{"compound": "In6SnP4As2Sb", "space_group": "C2", "system": "middle dopant–dopant configuration", "method": "DFT-r2SCAN", "remark": "doubtful: the reference from which the result counts may be unsound", "defect–defect interaction energy (negative if attractive) [eV]": -0.025}
{"compound": "Ga10Al6PSe13S2", "space_group": "P3m1", "system": "dopants far apart", "method": "rVV10", "defect–defect interaction energy (negative if attractive) [eV]": -0.207}
{"compound": "Cu4Hg2Sn2Te7I", "space_group": "P1", "system": "dopants close together", "method": "DFT-HSE06", "remark": "doubtful: it includes the strain energy of another functional's geometry", "defect–defect interaction energy (negative if attractive) [eV]": -0.324}
{"compound": "Te3Se8IO3", "space_group": "P1", "system": "middle dopant–dopant configuration", "method": "DFT-r2SCAN", "remark": "doubtful: it includes the strain energy of another functional's geometry", "defect–defect interaction energy (negative if attractive) [eV]": -1.088}
{"compound": "PdW15", "space_group": "R-3m", "system": "far pair", "method": "HISS", "remark": "doubtful: it includes the strain energy of another functional's geometry", "defect–defect interaction energy (negative if attractive) [eV]": 0.098}
{"compound": "Li12Cu3Se2Br13", "space_group": "P1", "system": "close pair", "method": "CHGNet 0.3.0 (machine-learned potential)", "defect–defect interaction energy (negative if attractive) [eV]": 0.846}
{"compound": "Al7GeC4O4", "space_group": "C2/m", "system": "far pair", "method": "DFT-HSE06", "remark": "doubtful: it includes the strain energy of another functional's geometry", "defect–defect interaction energy (negative if attractive) [eV]": -1.329}
{"compound": "Nb8ReN9", "space_group": "R3m", "system": "dopants far apart", "method": "DFT-PBEsol", "remark": "doubtful: the cell, or its vacuum, may be too small for this result", "defect–defect interaction energy (negative if attractive) [eV]": 0.478}
{"compound": "Hf2Pt8AlNi5", "space_group": "Cm", "system": "middle dopant–dopant configuration", "method": "PET-OMat-S (machine-learned potential)", "remark": "doubtful: the cells may differ in a second way, such as a distortion that only some of them made, so their differences needn't come from the stated change", "defect–defect interaction energy (negative if attractive) [eV]": 1.282}
{"compound": "Sc7TaPt2Pd4Zn2", "space_group": "Cm", "system": "middle dopant–dopant configuration", "method": "DFT-PBEsol", "remark": "doubtful: the cells may differ in a second way, such as a distortion that only some of them made, so their differences needn't come from the stated change", "defect–defect interaction energy (negative if attractive) [eV]": -0.309}
{"compound": "Pd8Al7Ga", "space_group": "Cmmm", "system": "middle pair", "method": "vdW-DF2", "remark": "doubtful: it includes the strain energy of another functional's geometry", "defect–defect interaction energy (negative if attractive) [eV]": -0.005}
{"compound": "Cd6Hg12Zn3Te19I2", "space_group": "P1", "system": "far pair", "method": "DFT-r2SCAN", "remark": "doubtful: the reference from which the result counts may be unsound", "defect–defect interaction energy (negative if attractive) [eV]": 0.049}
{"compound": "ZrIn7S8", "space_group": "Cm", "system": "dopants far apart", "method": "DFT-PBEsol", "remark": "doubtful: the reference from which the result counts may be unsound", "defect–defect interaction energy (negative if attractive) [eV]": -0.315}
{"compound": "Hf2Zr4Nb2CN7", "space_group": "C2/m", "system": "dopants close together", "method": "SevenNet-0 (machine-learned potential)", "defect–defect interaction energy (negative if attractive) [eV]": 0.042}
{"compound": "Ca6Mg3Cu10Au2Ga9", "space_group": "C2", "system": "middle dopant–dopant configuration", "method": "DFT-HSE06", "remark": "doubtful: it includes the strain energy of another functional's geometry", "defect–defect interaction energy (negative if attractive) [eV]": -0.003}
{"compound": "Ir13AuRh2", "space_group": "Cm", "system": "close pair", "method": "DFT-PBEsol", "remark": "doubtful", "defect–defect interaction energy (negative if attractive) [eV]": -0.149}
{"compound": "Sb12P2Se14Te7", "space_group": "R3", "system": "dopants far apart", "method": "HSEsol+SOC", "remark": "doubtful: it includes the strain energy of another functional's geometry", "defect–defect interaction energy (negative if attractive) [eV]": 0.089}
{"compound": "Hf2ZrTiAsS7", "space_group": "P1", "system": "far pair", "method": "SevenNet-l3i5+D3(BJ) (machine-learned potential)", "remark": "doubtful", "defect–defect interaction energy (negative if attractive) [eV]": -0.369}
{"compound": "TaIr8Al27", "space_group": "Cm", "system": "dopants close together", "method": "DFT-PBEsol", "remark": "doubtful", "defect–defect interaction energy (negative if attractive) [eV]": -0.305}
{"compound": "Li17CoO18", "space_group": "Cm", "system": "dopants close together", "method": "WC", "remark": "doubtful: it includes the strain energy of another functional's geometry", "defect–defect interaction energy (negative if attractive) [eV]": -4.254}
{"compound": "Zn2Pt16Si9", "space_group": "P1", "system": "dopants close together", "method": "DFT-r2SCAN", "remark": "doubtful: it includes the strain energy of another functional's geometry", "defect–defect interaction energy (negative if attractive) [eV]": 0.072}
{"compound": "Ti6Zn5CoN2", "space_group": "Cm", "system": "dopants close together", "method": "DFT-HSE06", "remark": "doubtful: it includes the strain energy of another functional's geometry", "defect–defect interaction energy (negative if attractive) [eV]": -0.453}
{"compound": "Al11RhO18", "space_group": "P-1", "system": "far pair", "method": "DFT-r2SCAN", "defect–defect interaction energy (negative if attractive) [eV]": -0.061}
{"compound": "ScIn5CN5", "space_group": "P1", "system": "dopants close together", "method": "DFT-PBEsol", "defect–defect interaction energy (negative if attractive) [eV]": -0.682}